Computed values

Task: estimate the HSE result for a Co atom occupying a C lattice site in beta-SiC.
Answer: minimum Co–C interatomic distance in charge state +2 2.05 Å, distance of the Co atom from the lattice site, charge +2 1.45 Å, minimum Co–Si interatomic distance in charge state +1 2.08 Å and distance of the Co atom from the lattice site, charge +1 1.36 Å